{"compound": "bare Mo(110) versus amorphous Si3N4 with 4.3 F and 4.3 NH per nm²", "system": "initial uptake of MoCl5 after the inhibitor aniline (100 Pa; a full layer wherever it stays), precursor at 10 Pa", "method": "transition-state theory on optB88-vdW//r2SCAN+rVV10 (no better than guessing on published processes)", "remark": "r2SCAN+rVV10 missed its lab check on sticking probabilities; first steps on ideal surfaces, not a film's selectivity; one patch of a glass that a learned potential made; the limits are for a further step that takes 1 s or no time; the slab has a lower form; this approach missed its lab check on selectivity", "lower limit of log10 of the uptake rate on Mo(110) over that on fluorinated Si3N4 (250 °C)": 0.2, "lower limit of log10 of the uptake rate on Mo(110) over that on fluorinated Si3N4 (400 °C)": -0.6, "lower limit of log10 of the uptake rate on Mo(110) over that on fluorinated Si3N4 (550 °C)": -0.6, "upper limit of log10 of the uptake rate on Mo(110) over that on fluorinated Si3N4 (250 °C)": 3.1, "upper limit of log10 of the uptake rate on Mo(110) over that on fluorinated Si3N4 (400 °C)": 3.4, "upper limit of log10 of the uptake rate on Mo(110) over that on fluorinated Si3N4 (550 °C)": 1.5}